DFT results

CsLi$_2$ICl$_2$ (space group I$\bar{4}$2m, tetragonal); PET-MAD-S 1.6 (machine-learned potential); lowest ω$_{opt}$(Γ) (< 0 if imaginary) 35.58 cm^-1
Mg2Sc2Ti (space group I4/mmm); PBEsol (remark: without LO-TO splitting); top zone-centre optical mode 252 cm^-1
Sr6CTeCl6 (space group P4/mmm); r²SCAN0 (remark: doubtful); computed E$_{gap}$ 0.50 eV
RhCuF6 (space group C2/m), C2/m order with 33% unlike pairs; r²SCAN+rVV10; formation energy -1.71 eV/atom
NiCaOS (space group Cmc2$_1$, orthorhombic); MACE-MPA-0 (machine-learned potential); θ$_D$ from elastic constants 410.7 K
Xe (space group Im$\bar{3}$m, cubic); PBEsol (remark: doubtful: it includes the strain energy of another functional's geometry); total energy with respect to the face-centered cubic phase 2.45 meV atom⁻¹
In$_5$Ag (space group I4/mcm, tetragonal); r2SCAN; cell length a 7.187 Å; c-axis length 11.56 Å; volumetric mass density 7.583 g cm⁻³; mean distance to the closest neighbouring atom 2.979 Å
stannite ZnCu$_2$SiTe$_4$ (space group I$\bar{4}$2m, tetragonal); evGW0@r²SCAN; computed E$_{gap}$ 0.87 eV; vs expt.: band gap = 1.47 eV (stannite, 300 K, direct)
IrNiCsCl$_6$ (space group P312, trigonal); SevenNet-l3i5+D3(BJ) (machine-learned potential); mean atomic volume 28.0 A^3/atom
Ga$_2$In$_3$P$_2$As$_3$ (space group Imm2, orthorhombic); HSE06; formation energy -0.38 eV/atom
VSnS$_4$ (space group P$\bar{3}$m1, trigonal); r²SCAN+D3(BJ)-ATM; magnetization M 0.17 μB per atom
Zn$_4$Nb (space group R$\bar{3}$m, rhombohedral); PBEsol; electronic density of states near the Fermi level (within about 0.2 eV) 0.469 states/eV per atom
GaScY$_6$N$_8$ (space group P2/m, monoclinic); r²SCAN+rVV10; computed E$_{gap}$ 0.72 eV
GaRhRuMn (space group R3m, rhombohedral), P = 6 GPa; PBEsol+DMFT; largest long-lived d-shell local moment in the paramagnetic state 3.291 Bohr magnetons; instantaneous d-shell moment (maximum over sites) 3.520 Bohr magnetons
Au$_6$LuY (space group Pmm2, orthorhombic), under uniaxial strain of +1.5% in the [001] direction; r²SCAN-L; computed E$_{gap}$ 0.00 eV
CrTi$_3$HfC$_5$ (space group R3m, rhombohedral); LDA; electronic density of states near the Fermi level (within about 0.2 eV) 0.332 states/eV per atom
LaY$_3$Ge$_2$Mo$_2$O$_{16}$ (space group C2, monoclinic), ε$_{biax}$ = -1.5% in the (010) plane; HSE06; computed lowest direct bandgap 3.737 eV
SnBrI (space group Pnma, orthorhombic), ε$_{biax}$ = +1% in the (001) plane; r²SCAN+rVV10; cell length a 8.951 Å; unit-cell edge length b 4.412 Å; c-axis length 10.52 Å; volumetric mass density 5.206 g cm⁻³; mean distance to the closest neighbouring atom 2.867 Å; distance from iodine to the closest atom in its first coordination shell 3.072 Å
Ta2P (space group I4/mcm); PBEsol; formation energy -0.70 eV/atom
PtNi (space group Pmmn), +2% uniaxial strain along [001]; CHGNet 0.3.0 (machine-learned potential); mean atomic volume 13.4 A^3/atom
Hg2SSe (space group P3m1); PBEsol; formation energy -0.18 eV/atom
Ta6Al7 (space group R-3m); PBEsol; formation energy -0.24 eV/atom
Cs$_3$H$_2$F (space group Cmmm, orthorhombic); HSE06; volumetric mass density 3.793 g cm⁻³; mean distance to the closest neighbouring atom 3.089 Å; cell length a 6.259 Å; unit-cell edge length b 18.77 Å; c-axis length 6.256 Å
AlGa$_3$Au$_2$Ca$_2$ (space group Cm, monoclinic), P = 2 GPa; SevenNet-0 (machine-learned potential); mean atomic volume 19.8 A^3/atom
L12 Ni$_3$Ge; MS2; electronic density of states near the Fermi level (within about 0.2 eV) 0.589 states/eV per atom; mean Fermi velocity ⟨v$_F$⟩ 1.642 10⁵ m/s
ZnSiO$_3$ (space group Cmcm, orthorhombic); rigid-ion Morse (force field) (remark: without LO-TO splitting); top zone-centre optical mode 939 cm^-1
Cu$_4$TlRbCl$_4$I$_2$ (space group Pm, monoclinic); HSE06; computed lowest direct bandgap 3.679 eV
Mn$_3$CoFe$_4$ (space group P4/mmm, tetragonal); PET-OMat-S (machine-learned potential); G$_H$ 86.81 GPa; Young's modulus (Voigt–Reuss–Hill average) 203.1 GPa; C11 269.4 GPa; C12 -3.19 GPa; C13 63.20 GPa; C33 146.7 GPa
Sn$_2$SrBa$_3$O$_6$ (space group P$\bar{3}$m1, trigonal); r2SCAN; harmonic mean of the directional hole effective masses 0.869 m₀
Cd$_2$SrK$_2$Te$_4$ (space group C2/m, monoclinic); r²SCANh; computed E$_{gap}$ 2.25 eV
hexagonal Ce$_2$O$_3$, ε$_{biax}$ = -1.5% in the (11$\bar{2}$0) plane; r2SCAN; electronic density of states near the Fermi level (within about 0.2 eV) 1.273 states/eV per atom; spin polarization P close to the Fermi level 99.93 %; maximum atom-resolved spin moment 0.926 Bohr magnetons
4H-SiC (space group P6$_3$mc, hexagonal), under +1.5% shear between [1$\bar{1}$00] and [11$\bar{2}$0]; HSE06; electron effective mass 0.35 m₀; vs expt.: unstrained SiC (4H, P63mc): electron mass = 0.36 m_e (conductivity)